HISS run on TbRu2P2 (I4/mmm), (100) surface, 6.0 Å film (remark: doubtful: it includes the strain energy of another functional's geometry) finished: surface formation energy = 2.2 J/m²
HSE06 run on pinchite (Hg₅O₄Cl₂), nitrogen dopant on an oxygen site, 1 in 16 finished: substitutional energy = 3.4 eV
HSE06 run on Y-Ni-Zn compound Y₂NiZn (#225), (110) surface plane, 7.3 Å film finished: density of states within about 0.2 eV of the Fermi energy = 0.694 states/eV per atom
r²SCAN+rVV10 run on In6AsSb5 (P4mm), Pb substituting for In (next to 2 In and 8 Sb), 1 in 12 finished: density of states within about 0.4 eV of the Fermi energy = 0.330 states/eV per atom
HSE06 run on K2SrSnCl6 (R3) finished: calculated widest DOS gap near the Fermi level E_F = 4.702 eV, calculated energy gap between occupied and unoccupied states = 4.702 eV
r2SCAN run on Y-Ni-In compound Y₃NiIn₅ (#189), (101̄0) surface plane, 6.4 Å film finished: work function = 3.7 eV
r2SCAN run on InGa₄AlAs₅N (#143) finished: atomic volume = 21 Å^3/atom
r2SCAN run on ThPt2 (I4/mmm), (100) surface, 4.1 Å film finished: mean distance to the closest neighbouring atom = 2.829 Å, slab thickness between the outermost nuclei = 2.413 Å, shortest nearest-neighbor distance = 2.826 Å
HSE06 run on Ta3Ti2WRu6 (Imm2) finished: density of states within about 0.4 eV of the Fermi energy = 0.385 states/eV per atom, energy of mixing ΔE_mix (reference states: Ta₅WRu₆ and Ti₅WRu₆, both in space group Immm) = 34.47 meV atom⁻¹
rMS-RPBEl run on Ca-Y-Au-Ag compound CaYAuAg (#216), (110) surface plane, 7.6 Å film (remark: doubtful) finished: density of states within about 0.2 eV of the Fermi energy = 0.728 states/eV per atom
HISS run on Zr-Fe-Ir compound Zr₃Fe₂Ir (#123), (110) surface plane, 4.5 Å film (remark: doubtful) finished: net magnetization = 0.4 μB/atom
HSE06 run on Ba-Cu-Au-Zn compound Ba₄CuAu₂Zn (#8) finished: density of states within about 0.4 eV of the Fermi energy = 0.636 states/eV per atom, energy of mixing ΔE_mix (reference states: Ba₄Au₃Zn and Ba₄Cu₃Zn, both in space group Pmm2) = -1.120 meV atom⁻¹
r2SCAN run on double perovskite La₂ZnIrO₆(010), 8.6 Å film finished: maximum local spin moment = 0.519 Bohr magnetons
PBEsol run on ScNb₂O₆ (scandium niobium oxide) (#14), (001) surface plane, 11.3 Å film finished: electron affinity χ = 4.4 eV
r2SCAN run on TaMn4Al3 (P4/mmm), Ti substituting for Ta, 1 in 4 (remark: doubtful) finished: a-axis lattice constant = 3.055 Å, cell length c = 11.54 Å, average nearest-neighbor distance at the 14-coordinate dopant site = 2.767 Å, relative change in mean atomic volume = -0.187 %
LDA run on Ru-Rh compound Ru₂Rh (#164) finished: density of states within about 0.2 eV of the Fermi energy = 1.002 states/eV per atom